Computed values

At the B3PW91 level, Li2YBiTe4 [P2/m] shows a calculated bandgap energy of 2.20 eV. According to PBEsol, Ta [Im-3m, no. 229] has a N(E) within ~0.2 eV of EF of 1.326 states/eV per atom, a mean Fermi velocity ⟨vF⟩ of 6.073 10⁵ m/s, an orientationally averaged unscreened plasma frequency of 9.123 eV and a product of resistivity and electron mean free path, averaged over directions of 4.118 10⁻¹⁶ Ω m². In experiments on it, the plasma energy is 6.2 eV. At the HSE06 level, WCuNi2 [I-4m2] (on the lattice of WPtNi2) shows a net magnetic moment μ of 0.12 μ_B/atom. At the HSEsol level, HfNi2Si2 [I4/mmm, no. 139] shows a N(E) within ~0.2 eV of EF of 0.314 states/eV per atom. At the MACE-MPA-0 (machine-learned potential) level, B1 ScSe (ε_biax = +2% in the (001) plane) shows an E_strain of 9.144 meV/atom and an average in-plane stress (tensile positive) of 3.376 GPa. According to r²SCAN, TaNbNi2 [P4/mmm, no. 123] has a bulk resistivity at room temperature of 16.4 uOhm cm. According to HSE06, CdAl4As4S [R3m] (-0.5% biaxial strain in the (10-10) plane) has a calculated bandgap energy of 2.23 eV. At the LDA level, CsMgSbBr6 [P312, no. 149] (remark: doubtful) shows a CBM effective mass of 1.06 m_e.